DFT results

Crystal; Space group; Method; Result
CdYCsS3; No. 63; r²SCAN+rVV10; "dNN(Cd–S) 2.47 Å; dNN(Y–S) 2.78 Å; dNN(Cs–S) 3.49 Å"
AlPtRhHf; No. 119; DFT (r2SCAN); "unscreened plasma energy of the conduction electrons 2.66 eV; unscreened plasma energy (minimum over polarisation directions) 2.02 eV; lowest plasmon frequency 17.37 eV; fraction of incident sunlight absorbed by an opaque specimen 47 %; VLT (10 nm film) 18 %; hyperbolic spectral bandwidth Δ(ħω) 0.00 eV"
C16H26Cl2N4O4Pt; P-1; r²SCAN+rVV10 shifted to the HSE06 gap; "589 nm refractive index for polarization 7° off the c-axis 1.74; refractive index at 589 nm in a direction 49° from the b axis 1.91; refractive index at 589 nm in a direction 14° from the a axis 2.08"
LaCrAs2O8; No. 164; r²SCAN+U; "dNN(As–O) 1.67 Å; dNN(Cr–O) 1.96 Å; dNN(La–O) 2.56 Å"
NiCoCr2; No. 47; DFT (r2SCAN); D(EF) 1.00 per eV per atom
C13H13N3O3; No. 2; hybrid DFT (HSE06); theoretical band gap 2.00 eV
Cu3BiSr2O6; No. 123; DFT (r2SCAN); "elastic tensor component C11 226 GPa; elastic tensor component C12 96.1 GPa; elastic tensor component C13 58.9 GPa; elastic tensor component C33 184 GPa; elastic tensor component C44 21.7 GPa; elastic tensor component C66 69.0 GPa"
BaIn(BF4)F2; P1; DFT (r2SCAN); "elastic tensor component C44 15.8 GPa; elastic tensor component C55 15.5 GPa; elastic tensor component C66 15.9 GPa; elastic tensor component C14 0.2 GPa; elastic tensor component C15 1.3 GPa; elastic tensor component C16 -0.6 GPa"
Fe6Ge5; C2/m; DFT (r2SCAN); theoretical band gap 0.00 eV
PuAgK2Cl8; No. 2; r²SCAN+U; mean atomic volume 31.5 A^3/atom
KPuO5C; No. 194; r²SCAN+U; "dNN(C–O) 1.28 Å; dNN(Pu–O) 1.80 Å; dNN(K–O) 2.99 Å"
V2Hf; No. 98; DFT (r2SCAN); "imaginary dielectric function ε2 (interband only) at 3 eV 18; imaginary dielectric function ε2 (interband only) at 5 eV 7.8"
CHAgO2; No. 56; r²SCAN+rVV10; "average volume of silver atoms by Bader partitioning 18.8 Å³; average volume of hydrogen atoms by Bader partitioning 5.3 Å³; average volume of carbon atoms by Bader partitioning 5.5 Å³; average volume of oxygen atoms by Bader partitioning 13.6 Å³"
LiTl2U2S6; C2/m; r²SCAN+rVV10; "average Bader charge of Li 0.91 e; average Bader charge of Tl 0.64 e; average Bader charge of U 2.14 e; average Bader charge of S -1.08 e"
Mn8MoSc3; No. 1; DFT (r2SCAN); "Drude plasma frequency 1.07 eV; rms band velocity at the Fermi level 0.96 ×10⁵ m/s; interconnect figure of merit ρλ 45.1 ×10⁻¹⁶ Ω m²; minimum plasma energy ħω_p 0.93 eV; maximum plasma energy ħω_p 1.17 eV; ρλ along the most favorable axis 39.6 ×10⁻¹⁶ Ω m²"
AgPtPd2; No. 166; DFT (r2SCAN); "magnetisation μ0M 0.13 T; Fermi-level spin polarization -16 %"
Na2Cu(C5O5)2·6H2O; P-1; hybrid DFT (HSE06); theoretical band gap 2.63 eV
Dy2PmCs3Te6; No. 12; r²SCAN+rVV10; electron effective mass 0.46 m_0
Al3GaPd4La2; No. 115; DFT (r2SCAN); "hyperbolic spectral bandwidth Δ(ħω) 0.00 eV; absorptive part ε2 of the interband dielectric function averaged from 800 to 2500 nm 42"
RbAlTiO4; Pna21; DFT (r2SCAN); heat of formation -3.05 eV atom⁻¹
AgGe2SiP4; No. 42; DFT (r2SCAN); "electron occupation of the 4d subshell per silver atom 9.7; mean energy of the filled silver 4d states measured from the Fermi level -5.19 eV; electron occupation of the 4s subshell per germanium atom 1.4; mean energy of the filled germanium 4s states measured from the Fermi level -10.02 eV; electron occupation of the 4p subshell per germanium atom 2.4; electron occupation of the 3p subshell per silicon atom 2.4"
Zn2Pd2Ca3P4; No. 164; DFT (r2SCAN); "C_abs/V of a small sphere in water (400–700 nm) 12 μm²/μm³; C_abs/V of a small sphere in water (700–1350 nm) 11 μm²/μm³"
VKRb3Cl6; No. 167; r²SCAN+U+rVV10; electron effective mass 11.00 m_0
HfSc2As2; No. 127; DFT (r2SCAN); "shear modulus 70.0 GPa; modulus of elasticity 172 GPa; transverse contraction ratio 0.23; D_calc 7.18 g/cm³; bulk modulus B 105 GPa; universal anisotropy factor AU 0.05"